Calculated properties

Calculations on monolayer TiOF₂ in the NbOI₂ structure (lowest form kept from a search in a 1×1 cell, on the polar form's lattice, space group P21/m) with r²SCAN+rVV10 (remark: not checked against measurements; the polar form is unstable; only roughly relaxed, and may have returned to the polar or another known form) yield an energy change on going from the polar form to this one of -58.00 meV per 8-atom cell, a magnitude of the electrostatic potential step across it of 0.00 V and a height difference h between the uppermost and lowermost atomic planes of 2.43 Å.